| Compound | Case | Functional | Remark | E_seg at the most stable site (reference: most stable site in bulk Ru, negative = bound) [eV] |
|---|---|---|---|---|
| Sn-decorated (20-21)[1-210] symmetric tilt grain boundary in hcp Ru | 1.39 solute atoms per nm² | PBEsol | the same calculation in r2SCAN missed its lab check | -1.03 |